Q: What does B3LYP-D4/C-PCM with 12 explicit outer waters give for the [Mn(C5H7O2)(H2O)4]2+ cation in aqueous media (octahedral, quintet, ligand bound by 2 carbonyl O; ligand, in any protonation state: acetylacetonate)?
A: The average bond distance between Mn and the ligand's carbonyl O is 1.907 Å, the mean Mn–O(H2O) bond length is 2.100 Å, the n_HB donated to outer-shell waters is 7 and the n_HB accepted from outer-shell waters is 2.